DFT results

| Compound | Space group | Theory | Energy of mixing from CoPSe and CoPTe in the Pbca structure [meV/atom] |
|---|---|---|---|
| Co4P4Te3Se | No. 7 | SOGGA | 18.69 |